Calculated properties

crystal	case	theory	remark	result
amorphous Si3N4 with NH2 and NH surface densities of 4.3 and 4.3 nm⁻²	etch step (*N)3Si(NH2) + HF(g) + H2O(g) → (*N)2SiF(NH2) + *NH + H2O(g) (HF breaking the Si-N back bond, with H2O as the proton's relay), Si site, reactant r(Si-N) = 1.72, 1.75, 1.77, 1.77 Å, rupture of the 1.77 Å bond, A_cell = 1.16 nm²	rev-vdW-DF2//r2SCAN+rVV10	r2SCAN+rVV10 missed its lab check on barriers; a higher saddle may lie on the way; a lower path may exist; a proton is already shared or passed in the adsorbed state; its edge-sharing tetrahedra may be unusually reactive; one patch of a glass that a learned potential made; one site of one small amorphous model; the surface is metastable, as it has a lower form	E_act (adsorbed reactants → TS) 1.91 eV
Si(111) surface with each topmost Si atom bonded to one H atom	etch step (*Si)SiI3 + HI(g) → *SiH + SiI4(g) (HI breaking the last Si-Si back bond; once the site has reacted with 2 HI), simulation cell of 1.15 nm²	r2SCAN+rVV10	this method missed its lab check on barriers; a lower path may exist; other bonds change too	E_act (adsorbed reactants → TS) 1.63 eV; transition state energy ETS referenced to the free reactants 1.38 eV; effective activation energy Ea,eff (largest rise from any state to any subsequent state, desorption included) 1.63 eV
bare (11-20) face of GaN	reaction PH3(g) → PH2* + H* (dissociative adsorption; PH2 goes to the Ga atom and H to the N atom) at two bonded surface atoms (bare Ga and bare N), in-plane supercell area of 1.14 nm²	HSE06-D3(BJ)//r2SCAN+rVV10	r2SCAN+rVV10 missed its lab check on barriers	E_act (adsorbed reactants → TS) 1.16 eV; transition state energy ETS referenced to the non-interacting reactants 0.09 eV; Ea (reverse) 1.86 eV
OH-terminated α-cristobalite SiO2(101) with 4.9 OH nm⁻² as single silanols	reaction O-GaEt2* + H2O2 → O-GaEt(OEt)* + H2O (oxidant's insertion; following O-H* + GaEt3 → O-GaEt2* + C2H6; the grafted Ga is bonded to one O and one OH of the surface), in-plane supercell area of 1.63 nm²	r2SCAN+rVV10	not checked against measurements; a higher saddle may lie on the way; the saddle covers only a later part of the step	E_act, referenced to the start of the path 0.80 eV; transition state energy ETS referenced to the non-interacting reactants -3.74 eV; overall ΔE‡ including the desorption step (greatest rise from any state to any that follows it) 0.89 eV